Calculations on the (001) surface of Sr2CuO4 (space group I4/mmm) (18.3 Å film) with PBEsol+D3 yield a work function of 3.78 eV. Calculations on the (001) surface of S-phase MgCuAl₂ (14.1 Å film) with LDA yield a work function of 4.43 eV. With GGA-PBE, we obtain for the (001) surface of MnNi₂Ge₂ (space group Cmcm, #63) (5.0 Å film) a work function of 4.89 eV. With optB88-vdW, we obtain for a (100)-oriented slab of WNb (about 10 Å thick, with Re for the outermost Nb) a work function of 4.50 eV. Calculations on the (100) surface of SrSi (space group Cmcm, #63) (9.4 Å film) with LDA yield a work function of 3.36 eV. With r²SCAN, we obtain for the (001) surface of beta-MnB (8.1 Å film) (remark: doubtful) a work function of 4.63 eV. Calculations on the (100) surface of HfTi5N6 (space group C2/m) (13.5 Å film) with GGA-PBE yield a work function of 2.85 eV. With GGA-PBE, we obtain for a (101̄0)-oriented slab of CrSb (about 10 Å thick, with As for the outermost Sb) a work function of 4.73 eV. Calculations on the (101̄0) surface of Nb₂CN (space group P3̄m1, #164) (7.8 Å film) with GGA-PBEsol yield a work function of 3.65 eV. Calculations on the (100) surface of SrZrAg₂Ga₂ (space group Imm2, #44) (8.6 Å film) with LDA yield a work function of 3.34 eV. With r²SCAN+D3(BJ), we obtain for an isolated sheet of MoSTe (space group R3m, #160) (2 layers) (remark: doubtful) a work function of 5.97 eV. With r²SCAN, we obtain for the (101̄0) surface of NbC (space group P6₃/mmc, #194) (16.2 Å film) a work function of 3.53 eV. In the lab, NbC (Fm-3m) shows a work function of 4.02 eV (298 K). Calculations on the (100) surface of BaCuCoAs₂ (space group I4̄m2, #119) (8.3 Å film) with PW91 yield a work function of 3.47 eV. With PBE+D3(BJ), we obtain for a sheet of ReSTe (space group R3m) (3 layers) (remark: doubtful) a work function of 4.57 eV. With GGA-PBEsol, we obtain for the (001) surface of Co3Al4 (space group C2/m) (13.5 Å film) a work function of 4.33 eV. With LDA, we obtain for the (100) surface of B3Sb2As (space group Imm2) (5.4 Å film) a work function of 5.40 eV. With GGA-PBE, we obtain for the (010) surface of HfZrH₄ (space group C2/m, #12) (3.5 Å film) a work function of 2.78 eV. With LDA, we obtain for the (110) surface of full-Heusler LiIrGa₂ (4.3 Å film) a work function of 3.81 eV. With GGA-PBE, we obtain for the (001) surface of Co₄Cu (space group Immm, #71) (6.1 Å film) a work function of 4.01 eV. Calculations on the (11-20) surface of NbP (space group P-6m2) (11.5 Å film) with r²SCAN yield a work function of 4.01 eV. With GGA-PBEsol, we obtain for the (11-20) surface of Al2CS (space group R-3m) (4.8 Å film) a work function of 4.09 eV. With HSE, we obtain for substitutional arsenic on the selenium site (next to 3 Sb) in a sheet of GeSb₂Se₄ (under +2.4% of biaxial strain in its plane, 6.25% As) (remark: doubtful) a work function of 6.06 eV. With GGA-PBEsol, we obtain for the (110) surface of HfCoIrSi₂ (space group Cmme, #67) (9.5 Å film) a work function of 4.76 eV. Calculations on the (010) surface of Sn₅Sb (space group Cm, #8) (6.0 Å film) with rev-vdW-DF2 yield a work function of 4.19 eV.